Simulation summary

compound; symmetry; method; smallest first-neighbour distance of tungsten [Å]; d_max from W to its first coordination shell [Å]
WCoRu3; Cm; DFT (r2SCAN); 2.592; 2.724
NbWRu2Ni4Si10; C2; DFT (r2SCAN); 2.445; 2.910